{"compound": "hexagonal lanthanum(III) oxide", "space_group": "P-3m1", "system": "La-site Sc, charge -1, spin 1/2, about Cs symmetry, nucleus: La with 7 O at 2.36 to 2.84 Å, 5.34 Å from the atom with the most spin", "method": "hybrid DFT (HSE06)", "remark": "hardly checked against measurements for such a metal; the cell is far too small for this state; the orbital term is left out, and may be large; the isotropic part lacks core polarization", "isotropic hyperfine constant a_iso of ¹³⁹La [MHz]": -10.4, "¹³⁹La dipolar hyperfine term A_dip (A∥ = A_iso + 2A_dip) [MHz]": 3.55}